[RPBE ΔSCF on r2SCAN+rVV10 geometries] clean NiSi(010) (Pnma setting, b the shortest axis), C atom (in C2H6ClSi; bonded to 3 H and Si; one of 2 alike) of reacted SiMe2Cl2 (split into C2H6ClSi (on Ni and Si) and Cl (on Si)), coverage 0.89 per nm² (remark: its lab check passed, but had no case like this; the thin slab distorts; the surface is metastable, as it has a lower form; other products may be lower): carbon 1s electron binding energy below the Fermi level after calibration against a single experimental peak = 284.17 eV
[non-spin-polarized r2SCAN+rVV10//rev-vdW-DF2] the reaction Co(CH2CHCH2)* → Co(CH2CHCH)* + H* on CoSi2(111) (remark: the same calculation in rev-vdW-DF2 missed its lab check; these minima needn't be the lowest): activation barrier of the forward step, referenced to the local minimum just before the saddle point = 1.181 eV, Ea,rev from the local minimum directly following the TS = 0.645 eV
[rev-vdW-DF2] *CCHCHCHCCHCH2CO → *CCHCHCHCCCH2CO + *H over Rh(211): transition-state C–H bond length for the bond being broken = 1.52 Å, ν‡ (magnitude of the imaginary frequency, fixed slab) = 758 cm⁻¹, transition-state net Bader charge of the adsorbate = -1.07 e, ZPE difference between transition state and initial state = -0.15 eV
[rev-vdW-DF2] SiOC(CH3)(CHC(CH3)(O))* → acac* + Si* on the Mo(321) surface, acac: acetylacetonate (remark: not checked against measurements): reaction energy E_rxn, non-interacting separate adsorbates = -0.70 eV
[LAK with a full core hole on r2SCAN geometries] amorphous In-Ga-Zn-O (In:Ga:Zn = 1:1:2), O atom (neighbours Zn at 1.90 Å (which has 3 O), Zn at 1.98 Å (4 O), Zn at 2.00 Å (4 O), In at 2.24 Å (6 O); 2.55 Å from the defect) at an O vacancy (charge +2; the missing O was bonded to 2 In and 2 Zn; nearest metals Zn at 2.1 Å, In at 2.1 Å, In at 2.5 Å, Zn at 2.7 Å and Zn at 3.3 Å), 1 eV broadening, energy scale calibrated to ZnO's measured peak (remark: such values missed their lab check; a learned potential made the glass): X-ray absorption onset E_onset at the O K edge (0.25 Mb criterion) = 531.55 eV, centre of gravity of the oxygen K-edge X-ray absorption spectrum over 528–548 eV = 538.63 eV, O K-edge XANES peak energy (peak 1 of 3) = 535.0 eV, O K-edge absorption peak energy (2nd of 3 peaks) = 538.1 eV, hν at O K-edge XAS peak 3 of 3 = 545.4 eV
[PBEsol on r2SCAN geometries] trigonal Ta2N (space group P-31m), Co diffusing interstitially (remark: not checked against measurements): migration barrier within the (001) plane = 1.92 eV, migration barrier in all three dimensions = 2.64 eV, formation energy of the highest transition state for Co migration, referenced to bulk Co = 5.39 eV
[RPBE] the Σ61 (650)[001] symmetric tilt grain boundary in fcc Ir (remark: the same calculation in r2SCAN missed its lab check): EGB = 1.312 J/m^2
[PBEsol] CaF2-type NiSi2, Cu atom occupying a Ni lattice site (Cu(Ni)) (remark: not checked against measurements): elastic dipole P, with Pij = P δij (positive for expansion of the host) = 4.9 eV
[r2SCAN+rVV10] clean Al(111) surface after uptake of 3.6 Cl atoms/nm², 0.83 nm² cell (remark: a rebuilt layer, which a real surface needn't reach; this method missed its lab check on level shifts): surface work function = 5.01 eV, Δφ vs. the unmodified surface = 0.82 eV
[rev-vdW-DF2] IrCl(CO)3 + AlI3 → Ir(CO)3 + AlClI3 reaction with all species adsorbed on Al/Ir-terminated IrAl(110) (remark: this method missed its lab check; the barrier may be far too high, as the path may not begin at the reactant's lowest pose; only an estimate, as no saddle converged): energy barrier measured from the isolated adsorbed reactants = 0.73 eV
[ωB97M-V//r2SCAN+rVV10] adsorbed HfI4 on a bare monoclinic WO3 (001) surface, coverage 0.92 per nm², intact (remark: not checked against measurements): adsorption energy (negative if bound) = -1.80 eV
[rev-vdW-DF2//r2SCAN+rVV10] F-terminated Si(111) with one F per top-layer Si atom, etch step (*Si)3Si• + CCl4(g) → (*Si)3SiCl + CCl3(g) (the dangling bond taking Cl from CCl4), 1.15 nm² cell (remark: not checked against measurements): ΔE_ads before reaction (negative if bound) = -0.43 eV, energy change of reaction, separated reactants to products after desorption = -1.21 eV, ΔE_rxn (separated reactants → adsorbed products, before desorption) = -1.44 eV, energy change on desorption of the gaseous product = 0.24 eV
[r2SCAN+rVV10] monoclinic (P21/c) HfO2 with Sc on 3.12% of the cation sites and Nb on 3.12% of the cation sites, stress-free, one quasi-random Hf30ScNbO64 cell: mean Bader charge on Sc atoms = 2.13 e, mean Bader charge on Hf atoms = 2.72 e, mean Bader charge on Nb atoms = 2.88 e, mean Bader charge on O atoms = -1.35 e
[PBE0-D3(BJ)] gas-phase reaction CH2CHI → C2H2 + HI: ν_imag of the transition state (magnitude) = 437 cm⁻¹, transition-state C–H bond length for the bond being broken = 1.11 Å, transition-state C–I bond length for the bond being broken = 3.617 Å, d(I–H) at the transition state for the incipient bond = 2.662 Å
[r2SCAN+rVV10] clean Ru(0001) surface after uptake of 1.3 N atoms/nm², 0.76 nm² cell: number of broken back bonds per cell = 0.0
[PBE0-D3(BJ)//ωB97X-D3(BJ)] the gas-phase ion-pair formation e⁻ + Zn(SMe)2 → Zn(SMe)⁺ + SMe⁻ + e⁻ (remark: not checked against measurements): 0 K thermochemical threshold energy = 9.30 eV